crystal & symmetry & method & result \\
\hline
Ni$_{4}$BiSb$_{12}$ & Im$\bar{3}$, no. 204 & r2SCAN & minimum nickel–antimony bond distance d$_{min}$ 2.59 Å; minimum bismuth–antimony bond distance d$_{min}$ 3.42 Å \\
CdBeSe$_{2}$ & P$\bar{4}$m2, no. 115 & r2SCAN & minimum beryllium–selenium bond distance d$_{min}$ 2.29 Å; minimum cadmium–selenium bond distance d$_{min}$ 2.62 Å \\
La$_{2}$PdPt$_{4}$Ge$_{3}$ & P$\bar{4}$m2, no. 115 & r2SCAN & minimum platinum–germanium bond distance d$_{min}$ 2.42 Å; minimum palladium–platinum bond distance d$_{min}$ 2.64 Å; minimum lanthanum–platinum bond distance d$_{min}$ 3.22 Å \\
Y$_{4}$Cu$_{3}$Ag & Pmmm, no. 47 & r2SCAN & minimum yttrium–copper bond distance d$_{min}$ 2.96 Å; minimum yttrium–silver bond distance d$_{min}$ 3.04 Å \\
V$_{3}$O$_{4}$F$_{2}$ & Pc, no. 7 & r2SCAN+U & minimum vanadium–oxygen bond distance d$_{min}$ 1.74 Å; minimum vanadium–fluorine bond distance d$_{min}$ 2.07 Å \\
Na$_{2}$MnI$_{2}$Cl$_{2}$ & C2/m, no. 12 & r2SCAN+U+rVV10 & minimum manganese–chlorine bond distance d$_{min}$ 2.45 Å; minimum sodium–chlorine bond distance d$_{min}$ 2.73 Å; minimum manganese–iodine bond distance d$_{min}$ 2.99 Å \\
CaTaN$_{2}$ & R$\bar{3}$m, no. 166 & r2SCAN & minimum tantalum–nitrogen bond distance d$_{min}$ 2.17 Å; minimum calcium–nitrogen bond distance d$_{min}$ 2.42 Å \\
Ag2Cu2Cl7 & C2/m & r2SCAN+rVV10 & minimum copper–chlorine bond distance d$_{min}$ 2.27 Å; minimum silver–chlorine bond distance d$_{min}$ 2.49 Å \\
Na$_{2}$BeSnAs$_{2}$ & P3m1, no. 156 & r2SCAN & minimum beryllium–arsenic bond distance d$_{min}$ 2.25 Å; minimum tin–arsenic bond distance d$_{min}$ 2.65 Å; minimum sodium–arsenic bond distance d$_{min}$ 3.02 Å \\
La$_{2}$Zn$_{5}$Si$_{3}$ & P$\bar{4}$m2, no. 115 & r2SCAN & minimum zinc–silicon bond distance d$_{min}$ 2.44 Å; distance between nearest silicon atoms 2.50 Å; distance between nearest zinc atoms 2.53 Å; minimum lanthanum–zinc bond distance d$_{min}$ 3.27 Å \\
YZr2Zn3 & P4/mmm & r2SCAN & minimum zirconium–zinc bond distance d$_{min}$ 2.87 Å; minimum yttrium–zinc bond distance d$_{min}$ 3.06 Å \\
PdPtB & P2/m & r2SCAN & minimum platinum–boron bond distance d$_{min}$ 2.11 Å; minimum palladium–boron bond distance d$_{min}$ 2.14 Å \\
La$_{2}$ZnMnO$_{6}$ & R$\bar{3}$, no. 148 & r2SCAN+U & minimum manganese–oxygen bond distance d$_{min}$ 1.90 Å; minimum zinc–oxygen bond distance d$_{min}$ 2.06 Å; minimum lanthanum–oxygen bond distance d$_{min}$ 2.42 Å \\
RaCo2(AsO4)2 & R-3 & r2SCAN+U & minimum arsenic–oxygen bond distance d$_{min}$ 1.66 Å; minimum cobalt–oxygen bond distance d$_{min}$ 2.08 Å; minimum radium–oxygen bond distance d$_{min}$ 2.97 Å \\
Cs3Pr2DyS6 & C2/m & r2SCAN+rVV10 & minimum dysprosium–sulfur bond distance d$_{min}$ 2.78 Å; minimum praseodymium–sulfur bond distance d$_{min}$ 2.88 Å; minimum cesium–sulfur bond distance d$_{min}$ 3.46 Å \\
RbCoNpN$_{3}$ & P$\bar{1}$, no. 2 & r2SCAN & minimum cobalt–nitrogen bond distance d$_{min}$ 1.84 Å; minimum neptunium–nitrogen bond distance d$_{min}$ 2.02 Å; minimum rubidium–nitrogen bond distance d$_{min}$ 3.09 Å \\
Ba2Pd2Au & Immm & r2SCAN & minimum palladium–gold bond distance d$_{min}$ 2.85 Å; distance between nearest palladium atoms 2.85 Å; minimum barium–palladium bond distance d$_{min}$ 3.20 Å \\
BaLa4Si3O13 & P63 & r2SCAN & minimum silicon–oxygen bond distance d$_{min}$ 1.62 Å; minimum lanthanum–oxygen bond distance d$_{min}$ 2.31 Å; minimum barium–oxygen bond distance d$_{min}$ 2.67 Å \\
Eu$_{3}$InO & Pm$\bar{3}$m, no. 221 & r2SCAN+rVV10 & minimum europium–oxygen bond distance d$_{min}$ 2.50 Å; minimum europium–indium bond distance d$_{min}$ 3.53 Å \\
LiCuSnS$_{3}$ & P2$_{1}$/m, no. 11 & r2SCAN & minimum copper–sulfur bond distance d$_{min}$ 2.26 Å; minimum lithium–sulfur bond distance d$_{min}$ 2.47 Å; minimum tin–sulfur bond distance d$_{min}$ 2.53 Å \\
AgCoF$_{4}$ & Cmmm, no. 65 & r2SCAN+U & minimum cobalt–fluorine bond distance d$_{min}$ 1.83 Å; minimum silver–fluorine bond distance d$_{min}$ 2.39 Å \\
Sr$_{2}$EuPtO$_{6}$ & P2$_{1}$/c, no. 14 & r2SCAN & minimum platinum–oxygen bond distance d$_{min}$ 1.98 Å; minimum europium–oxygen bond distance d$_{min}$ 2.25 Å; minimum strontium–oxygen bond distance d$_{min}$ 2.52 Å \\
Mg$_{3}$Ni$_{4}$Ge$_{4}$ & Immm, no. 71 & r2SCAN & minimum nickel–germanium bond distance d$_{min}$ 2.35 Å; minimum magnesium–germanium bond distance d$_{min}$ 2.70 Å \\
LiEuIrH$_{6}$ & F$\bar{4}$3m, no. 216 & r2SCAN & minimum iridium–hydrogen bond distance d$_{min}$ 1.67 Å; minimum europium–hydrogen bond distance d$_{min}$ 2.55 Å; minimum lithium–hydrogen bond distance d$_{min}$ 2.55 Å \\